DFT (r2SCAN) run on β-trisilicon tetranitride [P63/m], interstitial Ti (Ti_i) (remark: the spin is unsure; a lower state may be missing) finished: number of unpaired electrons (q = +3) = 1, number of unpaired electrons (q = +2) = 2, number of unpaired electrons (q = +1) = 3, number of unpaired electrons (q = 0) = 2, number of unpaired electrons (q = -1) = 1, Ti site-projected magnetic moment inside the PAW augmentation sphere, defect charge +3 = 0.95 μ_B
DFT (r2SCAN) run on monoclinic zirconium(IV) oxide, interstitial Li (Li_i) (remark: a lower state may be missing) finished: number of unpaired electrons (q = +1) = 0.0, number of unpaired electrons (q = 0) = 1